DFT (PBEsol) gives CuHgGaTe3 [Cm] a V/N of 29.1 A^3/atom.

DFT (PBEsol) predicts that SnSiGe<sub>2</sub> [Pmm2, orthorhombic] (at 4.5 GPa) has a V/N of 23.4 A^3/atom.